Simulation summary

Q: What does rev-vdW-DF2 give for the surface reaction HfI₂_ads → HfI_ads + I_ads on HfN(100), Hf/N termination (remark: the saddle has no imaginary mode on a rigid slab)?
A: The hafnium-iodine distance in the activated complex (bond being broken) is 4.31 Å, the net Bader charge of the adsorbate at the transition state is -0.58 e and the zero-point energy contribution to the forward activation barrier is -0.01 eV.